{"formula": "wurtzite GaN", "sg": "P63mc", "case": "Be on Ga's site next to a vacancy of Ga, net spin 2 μB at charge -2 and 1 μB at charge -3", "xc": "HISS", "remark": "the pair isn't bound at some charges", "mass-weighted atomic displacement between the relaxed -2 and -3 charge states [amu^½ Å]": 1.72, "maximum atomic displacement between charge states -2 and -3 [Å]": 0.11}
{"formula": "Al-terminated Ni2Al3(10-11) with an adlayer of F atoms", "case": "cell cross-section 1.21 nm^2", "xc": "rev-vdW-DF2", "remark": "the surface itself rearranges; at best metastable in rev-vdW-DF2; may be far too high, as forms that rebuild the surface were set aside", "work function of the adsorbate-covered surface at 16.5 per nm² [eV]": 5.26, "mean Bader charge per adsorbate at 16.5 per nm² [e]": -0.92}
{"formula": "non-crystalline In–Ga–Zn oxide with [In]:[Ga]:[Zn] = 2:1:1", "case": "Zn atom (bonded to 4 O; to 5 O without the defect; 3.02 Å from the defect) at interstitial H (charge -1; as a hydroxyl; nearest metals Zn at 2.4 Å, Zn at 2.4 Å, Ga at 2.8 Å, In at 2.9 Å and Ga at 3.0 Å)", "xc": "r2SCAN meta-GGA", "remark": "not checked against measurements; a learned potential made the glass; it may ionize in a larger cell; metals trap two of the electrons, and in HSE06 such forms are almost never as stable as charge +1; without the cell's charged background, about 0.2 eV higher per unit of positive charge; with the core hole its sign may differ", "Zn 1s XPS binding energy shift (initial-state approximation) referenced to the mean of all Zn sites in the defect-free film [eV]": -0.20, "initial-state zinc 1s core-electron binding energy minus that of the same atom without the defect [eV]": 0.08}
{"formula": "α-quartz SiO2(10-10) with 7.6 vicinal silanols per nm²", "case": "etch step (*O)2Si(OH)2 + H2O(g) → (*O)Si(OH)3 + *OH (H2O breaking the Si-O back bond; once the site has reacted with 1 H2O), 1.31 nm² cell", "xc": "r2SCAN+rVV10", "Si-O distance at the transition state (a bond that the reaction forms) [Å]": 1.70, "O-H distance at the transition state (a bond that the reaction forms) [Å]": 1.60, "scissile O–H bond length in the transition structure [Å]": 1.01, "scissile Si–O bond length in the transition structure [Å]": 2.33, "lower limit for the imaginary reaction-coordinate frequency of the activated complex [1/cm]": 277}
{"formula": "zinc-blende Ge0.5Si0.5", "case": "rhodium replacing germanium (Rh_Ge), ordered model, charge q = 0, spin moment 1 μ_B per defect, n_def = 1×10²⁰ cm⁻³", "xc": "r2SCAN + T-matrix and Boltzmann transport", "remark": "this method missed its lab check; leaves out scattering by the defect's spin or reorientation; rough, as its electronic state depends on the k-points; the real, disordered material conducts heat much less well", "relative decrease in lattice thermal conductivity κ_L at room temperature [%]": 75, "excess thermal resistivity at room temperature [m K/kW]": 24}
{"formula": "the gas-phase ion-pair formation e⁻ + LaPhCl2 → LaPhCl⁺ + Cl⁻ + e⁻", "xc": "r2SCAN-D4//ωB97X-D3(BJ)", "remark": "not checked against measurements", "thermochemical threshold E_th(0 K) [eV]": 6.98}
{"formula": "unsupported 6-cation-layer (100) slab cleaved from ferroelectric o-HfO2 (Pca21)", "case": "polar axis c, bare 1×2 supercell (51 Å²), 2 Sm_Hf and 1 V_O in the middle layers", "xc": "r2SCAN+rVV10", "remark": "not checked against measurements; the doped film is only metastable; the k-mesh can miss a band edge; 4f levels left out", "ionization energy of the surface with the higher vacuum level [eV]": 7.67, "ionisation energy on the lower-vacuum-level side [eV]": 6.96, "electron affinity χ on the side with the higher vacuum level [eV]": 4.31, "E_vac − E_CBM on the side where the vacuum level is lower [eV]": 3.60, "calculated band gap (counting any surface states) [eV]": 3.36}
{"formula": "gallium(III) antimonide-I", "case": "oxygen replacing antimony (O_Sb), defect charge -1, O relaxes away from the ideal site", "xc": "PBEsol (partly with r2SCAN force constants) + T-matrix", "remark": "not checked against measurements; the defect's scattering is probably a little low; a charged defect's resonance can depend on the cell's size; from a small supercell, whose images affect the defect strongly; the host's gap nearly or wholly closes in this functional; sensitive to a small gap between the defect's levels", "lowest resonance frequency in phonon scattering from the phase shifts, including broad resonances [THz]": 1.2}